Computed values

With DFT (PBE), we obtain for a (1 1 0)-oriented FeCu surface (P4/mmm) (3.5 Å thick film) an E_surf of 2.1 J m-2.